Crystal & Space group & System & Theory & Remark & Overall reaction energy per atom removed [eV] \\
\hline
periodic bulk crystal of MgO & Fm-3m & etch reaction MgO(s) + 2 HCl(g) + 2 THF(g) → MgCl2(THF)2(g) + H2O(g) & HSE06-D3(BJ)//r²SCAN+rVV10 & only r2SCAN+rVV10 has a lab check's verdict & -0.77 \\
periodic bulk crystal of Y$_{2}$O$_{3}$ & Ia-3 & etch reaction 1/2 Y2O3(s) + 3 HCl(g) + 2 THF(g) → YCl3(THF)2(g) + 1.5 H2O(g) & ωB97M-V//r²SCAN+rVV10 & only r2SCAN+rVV10 has a lab check's verdict & -1.56 \\
YF$_{3}$(010) carrying one additional YF$_{3}$ formula unit & - & reaction Y* + 3 F* + 3 Hacac(g) → Y(acac)3(g) + 3 HF(g) at the added Y atom (originally bonded to 6 F), cell area 1.66 nm² & RPBE//r²SCAN+rVV10 & r2SCAN+rVV10 missed its lab check on which materials etch & 1.29 \\
α-AlF3(01-12) with one added AlF3 unit & - & reaction Al* + 3 F* + 2 NH3(g) → AlF(NH2)2(g) + 2 HF(g) at the added Al atom (originally bonded to 5 F), 1.92 nm² cell & r²SCAN+rVV10 & this method missed its lab check on which materials etch & 5.40 \\